Calculated properties

Compound, Method, Remark, Result
"CuSe2 (001) (Pnnm) grown on MgTe2O5 (010) (Pbcn), coincidence cell 3", r²SCAN+rVV10, this method failed a lab check: work of separation, work of separation 0.508 J/m²
Y3Ge4 (001) (Cmcm) grown on SrIn2P2 (0001) (P6_3/mmc), r²SCAN+rVV10, this method failed a lab check: work of separation, work of separation 1.59 J/m²
"Au (100) (Fm-3m) grown on BaNbO3 (100) (Pm-3m), coincidence cell 2", r²SCAN+rVV10, -, work of separation 1.82 J/m²; shortest distance across 3.52 Å; contact potential 3.03 eV
PbTiO3 (100) (Pm-3m) grown on NaCl (100) (Fm-3m), r²SCAN+rVV10, -, work of separation 1.06 J/m²; shortest distance across 2.53 Å; interface dipole -0.307 eV
InP (110) (F-43m) grown on KErTe2 (10-11) (R-3m), r²SCAN+rVV10, -, work of separation 0.362 J/m²; shortest distance across 2.81 Å; interface dipole 1.11 eV
"BaTiO3 (100) (P4mm) grown on KYS2 (0001) (R-3m), coincidence cell 3", r²SCAN+rVV10, -, work of separation 0.580 J/m²; shortest distance across 2.48 Å; interface dipole 2.44 eV
Mo2C (010) (Pbcn) grown on Cs2P3 (001) (Fmmm), r²SCAN+rVV10, this method failed a lab check: work of separation, work of separation 0.439 J/m²
Li (110) (Im-3m) grown on PaAs (100) (Fm-3m), r²SCAN+rVV10, -, work of separation 1.29 J/m²; shortest distance across 2.56 Å; contact potential 0.00294 eV
AlInP2 (100) (P-4m2) [zincblende (110)] grown on Ca2SiO4 (100) (Pnma), r²SCAN+rVV10, -, work of separation 0.646 J/m²; shortest distance across 1.81 Å; interface dipole 2.00 eV
MnBi (10-10) (P6_3/mmc) grown on Al4C3 (0001) (R-3m), r²SCAN+rVV10, this method failed a lab check: work of separation, work of separation 0.409 J/m²
PdSb2 (100) (Pa-3) grown on Cu (100) (Fm-3m), r²SCAN+rVV10, -, work of separation 1.90 J/m²; shortest distance across 2.42 Å; contact potential 0.0932 eV
BaSe (100) (Fm-3m) grown on Pr2O3 (0001) (P-3m1), r²SCAN+rVV10, -, work of separation 0.706 J/m²; shortest distance across 2.63 Å; interface dipole -0.597 eV
"Im-3m Li(110) on Pm-3m Ni3Si(110), fit 3", r²SCAN+rVV10, -, work of separation 2.59 J/m²; shortest distance across 2.45 Å; contact potential -1.16 eV
Tl (0001)/SiO2 (100) (rutile type) interface, r²SCAN+rVV10, this method failed a lab check: a work of adhesion's change between two substrates, work of separation 0.330 J/m²; work of adhesion (at most twice the metal's surface energy) 0.329 J/m²; contact angle 107 degrees
"Ni3Si (111) (Pm-3m) grown on Ru (0001) (P6_3/mmc), coincidence cell 2", r²SCAN+rVV10, -, work of separation 4.63 J/m²; shortest distance across 2.40 Å; contact potential 0.0481 eV
P63/mmc Cr2AlC(10-10) on P63/mmc V2GaC(10-10), r²SCAN+rVV10, -, work of separation 4.83 J/m²; shortest distance across 1.95 Å; contact potential 0.0801 eV